When AcB6 in Im-3m is calculated with DFT-r2SCAN, the density is 6.78 g/cm³, the energy above competing phases is 575 meV/atom, the cohesive energy is 5.84 eV/atom and the states at Fermi level is 0.26 per eV per atom.